| crystal | method | remark | migration barrier of the interstitial B [eV] |
|---|---|---|---|
| boron diffusion in bulk body-centered cubic molybdenum | RPBE | the same calculation in r2SCAN missed its lab check | 1.20 |